formula, symmetry, system, theory, remark, result
amorphous In-Ga-O with In:Ga = 2:1, -, "O atom (of a hydroxyl; neighbours Ga at 1.90 Å (which has 5 O), In at 2.08 Å (5 O); H at 0.987 Å; 0.99 Å from the defect) at interstitial H (charge +1; as a hydroxyl; nearest metals Ga at 2.5 Å, In at 2.7 Å, In at 2.8 Å, Ga at 3.1 Å and In at 3.1 Å)", r²SCAN with half a core hole, such values missed their lab check; a learned potential made the glass; includes a lasting rearrangement of the glass, O K-edge XAS onset shift vs. the same atom in the defect-free structure 1.66 eV; defect-induced shift of the same atom's O K-edge absorption centroid 1.55 eV
"atomic Cr on a single PtSe2 sheet (1T polytype, isolated adatom)", -, -, transition-state theory on PBEsol with r²SCAN+rVV10's prefactor, the same calculation in r2SCAN+rVV10 missed its lab check on barriers; a closer site of lower spin may have been missed, Γ_hop per path in the easiest direction at 25 °C 9.2e+06 s⁻¹; Γ_hop per path in the easiest direction at 100 °C 1.2e+08 s⁻¹; Γ_hop per path in the easiest direction at 250 °C 2.3e+09 s⁻¹; Γ_hop per path in the easiest direction at 400 °C 1.2e+10 s⁻¹
bare monoclinic ZrO2(-111), -, "Si atom (bonded to 4 O, and to O of the surface) of intact adsorbed Si(OEt)4, coverage 0.75 per nm²", HSE06 ΔSCF on r²SCAN+rVV10 geometries, "its lab check passed, but had no case like this", "EB(Si 2p3/2) (adsorbate-free surface E_vac = 0, calibrated to one experimental line) 108.10 eV"
MoN, Pnma, "Ga on Mo's site, rich limits set by the pure elements or spontaneous vacancies, ignoring other compounds", optB86b-vdW on r²SCAN geometries, "not checked against measurements; the perfect host can distort, which makes this less sure", heat of solution of bulk gallium at the Mo-rich limit 2.08 eV; heat of solution of bulk gallium at the N-rich limit 1.01 eV
titanium diboride, "P6/mmm, no. 191", "fluorine trapped by the titanium vacancy, F adjacent to 1 B", r2SCAN meta-GGA, not checked against measurements, "vacancy trapping energy of interstitial fluorine neglecting zero-point energy (positive when trapping is favorable) 3.05 eV; Eb of interstitial F to the vacancy (with ZPE, Eb > 0 for attraction) 3.07 eV"
P substituting for Si at the coincidence interface of B20 CoSi(001) with N-terminated TiN(111), -, "1.15 nm² of interface per solute atom, surface cell ratio 6:15, relative rotation 0°, residual TiN strain 1.5% / -2.4%", RPBE, "not checked against measurements; an idealized interface, with no sites tried inside the TiN; the host has moments that may be an artifact; the interface was relaxed in a higher electronic state", energy of the solute at its most stable segregation site minus that on a substitutional site in bulk CoSi -0.47 eV
CH3N on Al-terminated NiAl(100), -, -, rev-vdW-DF2, -, net QTAIM charge on the adsorbate -1.61 e; work function change upon adsorption at one adsorbate per 1.0 nm² -0.31 eV; wavenumber of the stiffest harmonic adsorbate mode 2960 cm^-1
monoclinic gallia, -, "In–vacancy complex (In(Ga)–Va(Ga)), charge -2, spin 1/2, on the Ga site with 4 O at a mean 1.84 Å and the Ga site with 6 O at a mean 2.00 Å, about Cs symmetry, nucleus: Ga with 4 O at 1.83 to 1.87 Å, 4.29 Å from the atom with the most spin", PBEsol on HSE06 geometries, -, CQ(⁶⁹Ga) 13.7 MHz; Voronoi spin population of the atom 0.000 electrons
ordered Ga0.5Al0.5Sb, "P-4m2, no. 115", "Ni dopant on a Ga site (Ni(Ga)), ordered phase of the alloy", r²SCAN+rVV10 with HSE06 band edges, "spin-orbit coupling matters here, and is left out; less sure for a partly filled d or f shell; this method missed its lab check", (0/-) CTL above the VBM 0.41 eV; (0/-) CTL below the CBM 0.68 eV
wurtzite gallium(III) nitride, -, "In–vacancy complex (In(Ga)–Va(Ga)), charge 0, spin 3/2, about Cs symmetry, nucleus: Ga with 4 N at 1.92 to 1.95 Å, 5.2 Å from the atom with the most spin, mean of 2 alike", PBEsol on HSE06 geometries, -, CQ(⁶⁹Ga) 10.3 MHz; Voronoi spin population of the atom -0.002 electrons
hydrogenated amorphous silicon carbonitride (SiCN:H) with 21% H (modelled as Si46N32C26H28), -, "reaction Si-C + H2 → Si-H + H-C of one molecule with one Si-C bond, at one 1.9 Å bond picked as typical, with the attacked Si bonded to 3 N and 1 C, and the leaving C to 1 H and 3 Si at angles of 87°, 123° and 136° to the bond", rev-vdW-DF2 on r²SCAN+rVV10 geometries, "barely checked against measurements; the glass is a bond-switching model; other bonds change too; this glass's gap and easiest reactions may be those of defects; probably about 0.2 eV too low, to judge by coupled cluster on molecules", ETS (vs. free gas + empty glass) 2.94 eV; activation barrier ΔE‡ referenced to the molecule's most stable precursor state at the bond 2.77 eV
the reaction SiH2I2* → SiHI2* + H* on Si-terminated tetragonal WSi2(112) precovered with 6.4 Br per nm², -, 1.24 nm² cell, optB88-vdW//rev-vdW-DF2, "the same calculation in rev-vdW-DF2 missed its lab check on clean surfaces' barriers; the layer has a lower arrangement that the search missed; the surface itself rearranges; the layer rearranges into a higher form than its reference, and a lower one may exist; it binds differently on the clean surface", "transition-state destabilization relative to the clean surface, both energies referenced to the gas (positive = less stable) 1.71 eV"